Ti2W3SiC6 in P-62m, #189
functional: PBEsol
remark: doubtful: the cell and its end members may not have kept one structure
mixing energy relative to WSiC2 and WTiC2 in the P3m1 structure: 35.66 meV per atom

TiW3Si2C6 in P31m, #157
functional: LDA
remark: doubtful: it includes the strain energy of another functional's geometry
mixing energy relative to WSiC2 and WTiC2 in the P3m1 structure: 244.8 meV per atom